[r2SCAN meta-GGA] Cu3Ni2Y (P6/mmm): E_f = -0.24 eV/atom
[r2SCAN meta-GGA] Ac2Si2S7 (P-1): E_f = -1.64 eV/atom
[r²SCAN+U] Mn3Si2O25P6 (P-31c): E_f = -2.39 eV/atom
[r²SCAN+rVV10] Y7Sb3Se6 (P-31m): E_f = -1.86 eV/atom
[r2SCAN meta-GGA] Ca4LaPd15 (P4/mmm): E_f = -0.58 eV/atom
[r²SCAN+rVV10] K3Ir4P4 (I4/mmm): E_f = -0.65 eV/atom
[r²SCAN+rVV10] Cd7Sb2Te4 (P42/nmc): E_f = -0.33 eV/atom
[r²SCAN+D4] LiOH (P4/nmm): E_f = -1.66 eV/atom [lab value: formation enthalpy -487.6 kJ/mol (SnO type, 298 K)]